{"compound": "monoclinic CrP4 (001) surface", "space_group": "#15", "system": "10.6-Å-thick slab", "method": "DFT (LDA)", "net magnetic moment μ [μB per atom]": 0.09}
{"compound": "monoclinic Fe2Ir (100) surface", "space_group": "#12", "system": "12.5-Å-thick slab", "method": "HISS", "net magnetic moment μ [μB per atom]": 2.47}
{"compound": "cubic Mn3FeAu8Zn4", "space_group": "#221", "method": "DFT (LDA)", "net magnetic moment μ [μB per atom]": 0.90}
{"compound": "orthorhombic Mn4Fe3NiGe4", "space_group": "#44", "method": "DFT-PBEsol", "net magnetic moment μ [μB per atom]": 0.96}
{"compound": "orthorhombic ordered MnSi1.5Ge0.5", "space_group": "#38", "method": "MS0", "net magnetic moment μ [μB per atom]": 0.33}
{"compound": "monoclinic Nb2TiVS5O3", "space_group": "#8", "method": "optB86b-vdW+U", "net magnetic moment μ [μB per atom]": 0.17}
{"compound": "orthorhombic Zr4TiAl3", "space_group": "#69", "method": "DFT-r2SCAN", "net magnetic moment μ [μB per atom]": 0.18}
{"compound": "tetragonal Ni3Fe (110) surface", "space_group": "#123", "system": "5.2-Å-thick slab", "method": "BEEF-vdW", "net magnetic moment μ [μB per atom]": 1.21}
{"compound": "Y4Co4InGa", "space_group": "P4/m", "method": "HISS", "remark": "doubtful: it relaxed to a cell whose proportions differ from the given one's by over 8%", "net magnetic moment μ [μB per atom]": 0.47}
{"compound": "tetragonal Mn3B2 (101) surface", "space_group": "#127", "system": "7.7-Å-thick slab", "method": "HISS", "net magnetic moment μ [μB per atom]": 1.91}
{"compound": "rhombohedral Rh2Co3 (10-11) surface", "space_group": "#166", "system": "8.9-Å-thick slab", "method": "MS-PBEl", "net magnetic moment μ [μB per atom]": 1.45}
{"compound": "monoclinic Pt5Ni4 (100) surface", "space_group": "#12", "system": "8.0-Å-thick slab", "method": "DFT-HSE06", "net magnetic moment μ [μB per atom]": 0.72}
{"compound": "monoclinic Tl2ReCl2Br4 (001) surface", "space_group": "#12", "system": "5.9-Å-thick slab", "method": "DFT-HSE06", "remark": "not the ground state", "net magnetic moment μ [μB per atom]": 0.33}
{"compound": "cubic Fe3As", "space_group": "#221", "method": "DFT-HSE06", "net magnetic moment μ [μB per atom]": 2.20}
{"compound": "tetragonal MoRh2Co", "space_group": "#139", "method": "DFT-PBEsol", "net magnetic moment μ [μB per atom]": 0.37}
{"compound": "tetragonal Hf2ZrCo3", "space_group": "#123", "method": "HSE12s", "remark": "doubtful", "net magnetic moment μ [μB per atom]": 0.50}
{"compound": "rhombohedral TiCo3 (0001) surface", "space_group": "#166", "system": "6.1-Å-thick slab", "method": "DFT-r2SCAN", "remark": "doubtful", "net magnetic moment μ [μB per atom]": 0.79}
{"compound": "rhombohedral ScCrAs2 (11-20) surface", "space_group": "#166", "system": "3.8-Å-thick slab", "method": "LDA+SOC", "net magnetic moment μ [μB per atom]": 0.70}
{"compound": "NpOI", "space_group": "P4/nmm", "system": "sheet, 3 layers", "method": "sX-LDA", "net magnetic moment μ [μB per atom]": 1.33}
{"compound": "monoclinic AgCrP2S6", "space_group": "#13", "method": "r²SCAN+rVV10", "remark": "not the ground state", "net magnetic moment μ [μB per atom]": 0.30}
{"compound": "orthorhombic Mn2Co3NiAu2N", "space_group": "#42", "method": "OFR2", "net magnetic moment μ [μB per atom]": 1.19}
{"compound": "FeAu4", "space_group": "I4/mmm", "system": "(001) surface, 9.9 Å film", "method": "DFT-PBEsol", "net magnetic moment μ [μB per atom]": 0.60}
{"compound": "cubic PuZn2", "space_group": "#227", "method": "DFT-r2SCAN", "net magnetic moment μ [μB per atom]": 1.85}
{"compound": "BaCuCrTe3", "space_group": "P21/m", "system": "(010) surface, 10.5 Å film", "method": "optB88-vdW", "net magnetic moment μ [μB per atom]": 0.50}
{"compound": "tetragonal Ni8In", "space_group": "#139", "method": "DFT-r2SCAN", "net magnetic moment μ [μB per atom]": 0.47}
{"compound": "orthorhombic FeAl", "space_group": "#74", "method": "r²SCAN+rVV10", "net magnetic moment μ [μB per atom]": 1.09}
{"compound": "rhombohedral Ba3Fe2O8", "space_group": "#166", "method": "DFT-r2SCAN", "net magnetic moment μ [μB per atom]": 0.46}
{"compound": "monoclinic Fe2Pd6Ag", "space_group": "#12", "method": "DFT-PBEsol", "net magnetic moment μ [μB per atom]": 0.87}
{"compound": "rhombohedral CoNi3Cu3", "space_group": "#160", "method": "DFT-PBEsol", "net magnetic moment μ [μB per atom]": 0.47}
{"compound": "tetragonal ordered PuOI0.75Cl0.25", "space_group": "#107", "method": "DFT-HSE06", "net magnetic moment μ [μB per atom]": 1.67}
{"compound": "orthorhombic NiPtPd4Tl2", "space_group": "#65", "method": "SOGGA", "net magnetic moment μ [μB per atom]": 0.10}
{"compound": "tetragonal VRu2Si", "space_group": "#131", "method": "MS2", "net magnetic moment μ [μB per atom]": 0.22}